DFT results

Calculations on the (101) surface of Zr5Al3 (I4/mcm) (7.2 Å film) with DFT-r2SCAN yield a DOS within ~0.2 eV of EF of 1.206 states/eV per atom.
Calculations on the (100) surface plane of NbRu₅ (Cmmm, No. 65) (d_slab = 7.6 Å) with vdW-DF3-opt1 (remark: doubtful: the average over energy may be far from the value at the Fermi level itself, and can even change the other way) yield a DOS within ~0.2 eV of EF of 1.415 states/eV per atom.
With OFR2, we obtain for a (010) slab of RuSnSe (slab thickness of about 9 Å, indexed in the ordered cell, Se atoms nearest the surface replaced with S) a DOS within ~0.2 eV of EF of 0.601 states/eV per atom.
With DFT-PBEsol, we obtain for a (100) film of FeIr2Pt (about 8 Å thick) a DOS within ~0.2 eV of EF of 1.142 states/eV per atom, a spin polarization around the Fermi energy of -14.30 % and a highest spin moment of any atom of 3.046 μB.
With DFT-HSE06, we obtain for the (10-10) surface of Sc6PtTe2 (P-62m) (6.7 Å film) a DOS within ~0.2 eV of EF of 0.715 states/eV per atom.
With DFT-HSE06, we obtain for a (100) slab of ZrAu₂Al₂ (about 8 Å thick, with gallium in place of the outermost aluminum) (remark: doubtful: the cells may differ in a second way, such as a distortion that only some of them made, so their differences needn't come from the stated change) a DOS within ~0.2 eV of EF of 0.414 states/eV per atom.
With mBEEF, we obtain for the (11-20) surface plane of Sc₂SbSe (P-6m2, No. 187) (d_slab = 7.9 Å) a DOS within ~0.2 eV of EF of 0.636 states/eV per atom.
Calculations on the (100) surface plane of SrMg₂Rh₂ (P4/mbm, No. 127) (d_slab = 11.6 Å) with DFT (LDA) yield a DOS within ~0.2 eV of EF of 0.655 states/eV per atom.